DFT results

Formula & Space group & System & Method & Result \\
\hline
cubic calcium titanium sulfide (CaTiS$_3$) & Pm$\bar{3}$m & - & PBEsol & calculated energy band gap 0.0 eV \\
monoclinic ZnIrCa$_2$O$_6$ & C2/m & - & v2-sregTM & magnetization M 0.3 μ_B/atom \\
orthorhombic Ni$_2$Ti & Immm & - & PBEsol & formation energy per atom -0.4 eV atom⁻¹ \\
TaV2C2 & R-3m & - & PET-MAD-S 1.6 (machine-learned potential) & minimum optical phonon frequency ω$_{min}$ at the Γ point (imaginary modes negative) 162.2 cm-1 \\
rhombohedral SnSc$_2$CdO$_6$ & R3 & uniaxial strain ε = +0.5% along [0001] & HSE06+BSE & reflectance at 589 nm 14.22 %; refractive index at 589 nm 2.211 \\
monoclinic Th$_2$NAsO & Cm & - & HSE06 & E − E(P3m1 ordering) 0.253 meV per atom \\
Y3BiO6 & R-3 & - & MACE-MPA-0 (machine-learned potential) & elastic constant C$_{44}$ 51.45 GPa; ν (Hill average) 0.321; polycrystalline longitudinal sound velocity 5.682 km/s; shear sound speed (polycrystalline) 2.919 km/s; elastic Debye temperature θ$_D$ 386.1 K \\
orthorhombic yttrium orthoferrite (YFeO$_3$) & Imma & - & r²SCAN & formation energy per atom -2.7 eV atom⁻¹ \\